DFT results

Task: estimate the DFT (PBEsol) result for ordered InSb0.25As0.5P0.25 (#111) (ε_biax = -2% in the (110) plane).
Answer: lattice strain perpendicular to the (110) planes 1.605 %